First-principles data

YScRh$_2$Te$_2$ (P$\bar{4}$m2, no. 115) by GGA-PBEsol => E$_{mix}$ (ref. ScRhTe and YRhTe, both F$\bar{4}$3m) 9.644 meV per atom